Crystal & Symmetry & System & Functional & Remark & Result \\
\hline
HfF4(100) & - & reaction Hf(acac)4* → Hf vacancy + Hf(acac)4(g) at a top Hf atom (originally bonded to 6 F), 1.52 nm² cell & r2SCAN+rVV10 & not checked against measurements; a state may be metastable; crowded by its periodic images & energy change on desorption of the etch product 3.71 eV \\
first Ge-Sn hydrolysis transition state (GeSn cluster model GeH2(OH)-SnH3, aqueous) & - & 3 further explicit waters, in pure water, direct path with no adduct; at this point: Ge-O forms and Ge-Sn breaks & B3LYP-D4/C-PCM & - & d(Ge–Sn) for the bond to the leaving group 4.010 angstrom; magnitude of the unstable-mode frequency 38 1/cm; forming Ge–O bond distance 1.869 angstrom; entering group–reaction centre–leaving group angle 163 degrees \\
otherwise Br-covered Si(001)-2×1 & - & reaction SiHCl3(g) → SiHCl2* + Cl* (dissociative adsorption) at the two atoms of one dimer (bare Si and bare Si), 2.36 nm² cell & transition-state theory on HSE06-D3(BJ)//r2SCAN+rVV10 & r2SCAN+rVV10 missed its lab check on barriers & log10 of the surface reaction rate constant in s⁻¹, starting from the adsorbed state, at 800 °C 10.8; log10 of the surface reaction rate constant in s⁻¹, starting from the adsorbed state, at 1000 °C 11.0 \\
O2 adsorption on OH- and H-covered Ge(100)-2×1, one OH and one H per dimer, all OH on the same side of the row & - & coverage 0.78 × 10¹⁴ cm⁻², molecular state & RPBE-D3//r2SCAN+rVV10 & not checked against measurements; at best metastable, as a reacted form is lower in r2SCAN+rVV10; a bond of the surface opens & E_ads (negative for stable adsorption) -0.51 eV \\
LuCuSb2 & P4/nmm & r2SCAN-relaxed structure & r2SCAN+SOC + Boltzmann transport with a constant mean free path & the same calculation in r2SCAN missed its lab check; the mean Hall coefficient's sign depends on the scattering that is assumed; so anisotropic that a polycrystal's value can lie far from the mean & 295 K ordinary Hall coeff. (low field, B along a, − for electrons, + for holes) -4.37 ×10⁻¹⁰ m³/C; low-field ordinary Hall coefficient RH at 295 K for B ∥ c 2.32 ×10⁻¹⁰ m³/C; directionally averaged low-field Hall coefficient R0 at T = 295 K -2.14 ×10⁻¹⁰ m³/C \\
strontium- and titanium-codoped wurtzite AlN, with 8.33% and 8.33% of cation sites occupied, respectively & - & cell and ions relaxed to zero stress, single Al40Sr4Ti4N48 SQS cell & DFT-LDA & - & ε11^S (static, ⊥ c) 9.84; static dielectric tensor component ε33 at fixed strain 12.59 \\
isolated Ru adatom on one Zn layer pseudomorphic with Cu(100) & - & - & r2SCAN+rVV10 & the adatom is metastable, as it's lower once it enters or rearranges the surface; the adatom is partly embedded, or the surface buckles under it; probably depends on the cell's size; functionals disagree on its spin; the added element's arrangement is assumed & energy change when the adatom swaps with a surface atom -1.052 eV \\
alpha-quartz SiO2 & P3221 & F on O's site next to Zr on Si's site, charge -1 & r2SCAN meta-GGA & such values missed their lab check & initial-state O 1s core-level binding-energy shift relative to the perfect crystal, averaged over 2 atoms 3.4 Å from the defect center -0.81 eV; initial-state Si 2p core-level binding energy shift relative to the pristine crystal for an atom 3.4 Å from the defect center -0.69 eV; initial-state O 1s core-level binding-energy shift relative to the perfect crystal (single atom 3.5 Å from the defect center, lower value of the 2 inequivalent sites at that distance) -1.33 eV; O 1s BE(defective) − BE(pristine), initial state only, single atom, higher-valued of 2 kinds of site at 3.5 Å from the defect centre -1.17 eV; initial-state O 1s core-level binding energy shift relative to the pristine crystal for an atom 3.6 Å from the defect center -0.85 eV; initial-state Si 2p core-level binding energy shift relative to the pristine crystal for an atom 3.9 Å from the defect center -0.68 eV \\
InGaZnO4 in a low-density amorphous state at 5.24 g/cm³ & - & O atom (bonded to 1 Ga and 2 Zn; 3.41 Å from the defect) at an O vacancy holding one H (charge -1; as H on metal; the missing O was bonded to 2 Ga and 1 Zn; nearest metals Ga at 1.8 Å, Ga at 1.9 Å, Zn at 2.4 Å, Zn at 3.1 Å and Zn at 3.3 Å) & r2SCAN meta-GGA & such values missed their lab check; a learned potential made the glass; metals trap two of the electrons, and in HSE06 such forms are almost never as stable as charge +1 & ¹⁷O QCC (C_Q) 4.61 MHz; electric field gradient asymmetry parameter 0.34 \\
cleavage of hydrogen from surface-bound SiH2Br, with SiHBr and H both staying adsorbed, on NbSi2(10-12) terminated by silicon & - & - & rev-vdW-DF2 & this method missed its lab check; further bonds break past the saddle & activation barrier relative to the adsorbed reactant 0.04 eV \\
In-Ga-Zn oxide (amorphous, 2:1:3 metal atomic ratio) & - & O atom (neighbours Ga at 1.93 Å (which has 5 O), Zn at 1.97 Å (4 O), Zn at 2.05 Å (4 O); 2.64 Å from the defect) at interstitial H (charge 0; as H on metal; nearest metals Zn at 1.7 Å, Zn at 1.7 Å, Zn at 2.6 Å, Zn at 2.8 Å and Zn at 3.1 Å) & HSE06 on r2SCAN geometries & a learned potential made the glass; this form is never the stable one in HSE06 & s-orbital spin population in the atom's PAW sphere 0.004 electrons; p component of the local spin magnetization in the PAW sphere 0.155 electrons \\
monoclinic HfO2 & - & Zr–H defect pair (Zr_Hf–H_i), spin magnetic moments of 1 and 0 μB in charge states 0 and -1, respectively, metastable in charge state 0 & HSE06 hybrid DFT & one charge is never the lowest (negative U) & generalized coordinate change ΔQ, charge states 0/-1 3.16 amu^½ Å; ΔR_max between charge states 0 and -1 0.56 angstrom \\
Pt & Fm-3m & interstitial O, under 1 bar of O2, if no compound forms & PBEsol on rescaled r2SCAN geometries & the same calculation in r2SCAN missed its lab check on heats of solution; run without spin, though r2SCAN would give the crystal moments & log10 of the oxygen solubility (atoms per host atom) at 100 °C -27.3; log10 of the oxygen solubility (atoms per host atom) at 400 °C -17.2; log10 of the oxygen solubility (atoms per host atom) at 800 °C -12.4 \\
RuO4* → RuO3* + O* on Ru(0001) & - & - & harmonic transition-state theory on rev-vdW-DF2 & this method missed its lab check on barriers; it probably has a faster way to split; the saddle is mainly another motion than the bond's breaking; further bonds break past the saddle & log10 of the rate constant of the forward reaction in s⁻¹ at 200 °C 10.3; log10 of the rate constant of the forward reaction in s⁻¹ at 300 °C 10.6; log10 of the rate constant of the forward reaction in s⁻¹ at 400 °C 10.7; log10(k_rev/s⁻¹) at 300 °C, per site at unit coverages 1.1; log10 γ at 300 °C, γ = reaction probability per gas-surface collision 0.0 \\
aqueous cleavage of the Si-N bond of Si(OSi(OH)3)(OH)2-NHSiH3 (a cluster model of nitride with silica on it) by HF2⁻ & - & 3 added explicit waters, c(etchant) = 1 mol/L, along the associative path & LC-ωPBE-D3(BJ)/SMD//B3LYP-D4 & this method missed its lab check; ωB97M-V's Si-N barriers are far below those from measured etch rates & free energy of activation ΔG_act (25 °C, max. rise from reactants or any prior minimum) 45.6 kJ mol⁻¹; base-10 logarithm of the per-bond Eyring rate in s⁻¹ at 25 °C and an etchant concentration of 1 mol L⁻¹ 4.8 \\
NiSi(010) (clean surface, Pnma indexing, b = shortest axis) & - & Cl atom (bonded to Zr) of intact adsorbed ZrCl4, θ = 0.89 nm⁻² & r2SCAN on r2SCAN+rVV10 geometries & the thin slab distorts; the surface is metastable, as it has a lower form; a bond of the surface opens & ground-state q_Bader(Cl) -0.64 e; q_Bader(Cl) with the core hole (hole charge included) 0.00 e; screening electrons gained by the adsorbate with the core hole (Bader count, which overstates charge transfer) 0.62 \\
gas-phase reaction e + HfCl(OH) → OH⁺ + HfCl + 2e & - & - & B2GP-PLYP-D3(BJ)//ωB97X-D3(BJ) & not checked against measurements; the spin-orbit correction may lower a closed shell slightly too much; spin-contaminated & reaction threshold energy from thermochemistry at 0 K 18.77 eV \\
isolated system of one neutral selenium atom and one neutral tantalum atom & - & lowest-energy electronic solution found, vs. two non-interacting atoms & scalar-relativistic Hartree-Fock & not checked against measurements & pair potential V(r) at r = 0.35 Å 8521.4 eV; pair potential V(r) at r = 0.4 Å 5792.2 eV; pair potential V(r) at r = 0.45 Å 4076.9 eV; pair potential V(r) at r = 0.5 Å 2935.1 eV; pair potential V(r) at r = 0.6 Å 1542.2 eV; pair potential V(r) at r = 0.7 Å 851.7 eV \\
wurtzite AlN with Gd on 8.33% of the cation sites & - & (0001) film at -1% biaxial strain, one quasi-random Al44Gd4N48 cell & r2SCAN meta-GGA & the same calculation in r2SCAN+rVV10 missed its lab check & piezoelectric coupling coefficient kt^2 5.6 % \\
the reaction SiH2CH2CHCH2* → CH2CHCH2* + SiH2* on Ni-terminated δ-Ni2Si(100) (axes b < a < c) & - & - & rev-vdW-DF2 & this method missed its lab check & activation barrier relative to the adsorbed reactant 1.10 eV \\
gaseous SiMe2(NH2)2 & - & name: diaminodimethylsilane & binary-encounter-Bethe (BEB) theory on Hartree-Fock orbitals with an ωB97M-V threshold & not checked against measurements & ⟨σ_ion v⟩ for Maxwellian electrons at kT_e = 2 eV 3.2e-16 m³/s; ⟨σ_ion v⟩ for Maxwellian electrons at kT_e = 3 eV 2.6e-15 m³/s; ⟨σ_ion v⟩ for Maxwellian electrons at kT_e = 5 eV 1.7e-14 m³/s; ⟨σ_ion v⟩ for Maxwellian electrons at kT_e = 10 eV 9.3e-14 m³/s \\
gaseous SnH2(OMe2) & - & name: (dimethyl ether)dihydridotin & binary-encounter-Bethe (BEB) theory on Hartree-Fock orbitals with an ωB97M-V threshold & not checked against measurements & maximum total ionisation cross section by electron impact 12.4 Å²; incident electron energy at maximum ionization cross section 64 eV \\
(110) surface of molybdenum with a 2×1 superstructure of oxygen in threefold hollows at half-monolayer coverage & - & O atom (bonded to C, and to 2 Mo of the surface) of intact adsorbed acetylacetone (enol), θ = 0.89 nm⁻² & r2SCAN ΔSCF on r2SCAN+rVV10 geometries & its lab check passed, but had no case like this; at best metastable, as a reacted form is lower & Fermi-referenced O 1s XPS binding energy calibrated to a single measured peak 532.08 eV \\
rutile TiO2 with 2 Y for Ti and 1 O vacancy in 16 formula units & - & lowest arrangement found, stress-free, space group P1, the ideal rutile cell's axes a ≤ b, single domain at 0 K and fixed strain & DFT (PBEsol) & the same calculation in r2SCAN+rVV10 missed its lab check; the rutile cell is partly reconstructed; the rutile cell can't hold a distortion that may lower it; the cell is polar, so this may be a frozen ferroelectric's response; undoped rutile TiO2 comes out much too soft & smallest principal component of the static permittivity tensor 34.5; second-largest principal static dielectric constant 80.8; max. principal static k-value 143 \\